DFT results

Calculations on the adsorbed product of the step AlEt3 → AlEt2* + Et* on TiN(100) (clean surface) (surface concentration Γ = 0.86 nm⁻²) with r2SCAN on r2SCAN+rVV10 geometries (remark: the product may have lower forms) yield a WF after adsorption of 3.26 eV.